Within r2SCAN molecular dynamics, the recoil ejection of AlF2 from the surface of rearranged form of amorphous Al2O3 with F, then modified (O replaced by 2 F: 0.9 per nm²) (1.11 nm² cell, 0 K, one simulation of a 15.64 eV kick along the outward normal to the whole AlF₂ unit, which is anchored by 2 Al-O bonds and whose Al sits 1.32 Å below the top atom) (remark: a learned potential made the glass) is found to have a force on the AlF₂ group directed back towards the surface at 67.79 fs of 4.09 eV/Å, a force on the AlF₂ group directed back towards the surface at 86.89 fs of 3.30 eV/Å and a force on the AlF₂ group directed back towards the surface at 113.53 fs of 1.18 eV/Å.